{"formula": "bare (0001)-oriented ruthenium surface", "case": "surface Ru atom (bonded to 9 Ru, and to C of the adsorbate; level with the adsorbate-free surface's top heavy atom; one of 4 alike) beside intact adsorbed PhSH, at a coverage of 0.99/nm²", "xc": "PBEsol ΔSCF on r²SCAN+rVV10 geometries", "remark": "its lab check passed, but had no case like this; at best metastable, as a reacted form is lower", "Ru 3d5/2 core-level binding energy (CLBE, Fermi-level reference, aligned to one measured peak) [eV]": 279.76, "Ru 3d5/2 relative binding energy (substrate line set to zero) [eV]": -0.23}